DFT results

transition-state theory on RPBE with r2SCAN+rVV10's prefactor run on single Mo adatom on the Cu(111) surface alloy with 25 at.% Bi in the outermost layer (remark: not checked against measurements; the adatom is metastable, as it's lower once it enters or rearranges the surface; functionals disagree on its spin; the added element's arrangement is assumed) finished: single-path hopping rate in the most favourable direction at 25 °C = 28000 s⁻¹, single-path hopping rate in the most favourable direction at 100 °C = 1.1e+06 s⁻¹, single-path hopping rate in the most favourable direction at 250 °C = 6.9e+07 s⁻¹, single-path hopping rate in the most favourable direction at 400 °C = 6.9e+08 s⁻¹